Ti5N2 (space group #15), (11-1) facet by DFT-r2SCAN → work function 3.37 eV
Ti2V5C4N3 (space group #166), (01-18) facet by DFT-r2SCAN → work function 3.58 eV
CoAl2 (space group Fm-3m), (311) surface, no spin by DFT-PBEsol → work function 4.30 eV
TaMo2 (space group #164), (11-20) facet by DFT-r2SCAN → work function 4.56 eV
Sm2RhAg (space group #225), (111) facet by DFT-r2SCAN → work function 3.03 eV
CaCu2Al (space group #166), (10-14) facet by DFT-r2SCAN → work function 3.58 eV
WBe2 (space group #139), (001) facet by DFT-r2SCAN → work function 3.48 eV
NbO-type MoN, (310) facet by DFT-r2SCAN → work function 4.04 eV [experimental value: MoN (phase not stated): work function 5.33 eV (capacitor top electrode material)]